Calculated properties

According to HSE06, orthorhombic TiNiGe (space group Pnma, No. 62) (r²SCAN geometry, b < a < c setting) (remark: its Fermi surface is small, so slight doping could change this greatly) has a (ρ₀λ)_a, constant mean free path of 275 ×10⁻¹⁶ Ω m², a (ρ₀λ)_b, constant mean free path of 97.4 ×10⁻¹⁶ Ω m², a product of bulk resistivity and electron mean free path for current along c, with constant mean free path of 204 ×10⁻¹⁶ Ω m² and a constant-mean-free-path ρλ (harmonic mean over the three principal axes) of 160 ×10⁻¹⁶ Ω m².
At the LAK level, tetragonal BaPtSi$_{3}$ (space group I4mm, No. 107) (r2SCAN-optimized geometry) shows a (ρ₀λ)_a, constant mean free path of 14.7 ×10⁻¹⁶ Ω m², a product of bulk resistivity and electron mean free path for current along c, with constant mean free path of 22.9 ×10⁻¹⁶ Ω m² and a constant-mean-free-path ρλ (harmonic mean over the three principal axes) of 16.7 ×10⁻¹⁶ Ω m².
At the LAK level, cubic NaAu$_{2}$ (space group Fd$\bar{3}$m, No. 227) (r2SCAN-optimized geometry) shows a ρ₀λ product (constant mean free path approximation) of 15.0 ×10⁻¹⁶ Ω m².
At the LAK level, tetragonal RhSn$_{2}$ (space group I4/mcm, No. 140) (r2SCAN-optimized geometry) shows a (ρ₀λ)_a, constant mean free path of 13.3 ×10⁻¹⁶ Ω m², a product of bulk resistivity and electron mean free path for current along c, with constant mean free path of 19.8 ×10⁻¹⁶ Ω m² and a constant-mean-free-path ρλ (harmonic mean over the three principal axes) of 14.9 ×10⁻¹⁶ Ω m².